| Compound | Method | Remark | Ideal work of separation (unrelaxed) [J m-2] | out-of-plane spacing between the 2D layer and the electrode [Å] | Contact work function [eV] | Vacuum level shift on adding the 2D layer [eV] |
|---|---|---|---|---|---|---|
| HfN(100)/1L-GeSe junction | r2SCAN+rVV10 | the sheet didn't stay whole | 1.56 | 2.85 | 2.31 | 1.48 |
| AuIn2(111)/1L-TiS3 junction | r2SCAN+rVV10 | - | 0.539 | 2.75 | 4.22 | 0.705 |
| Ga(010)/1L-Sb2Te3 junction | r2SCAN+rVV10 | - | 0.663 | 2.46 | 4.88 | -0.474 |
| 1T-TaSe2/1L-α-In2Se3 (tetrahedral In down) junction | r2SCAN+rVV10 | - | 0.246 | 3.41 | 4.83 | 1.29 |